CoNi3Si4 (Pmc21), +2.4% biaxial strain in the (001) plane
functional: GGA-PBE
a-axis length: 3.315 Å
b-axis lattice constant: 11.73 Å
lattice parameter c: 5.101 Å
density: 5.815 g/cm3
average nearest-neighbor distance ⟨dNN⟩: 2.293 Å
min. Si–1NN distance: 2.270 Å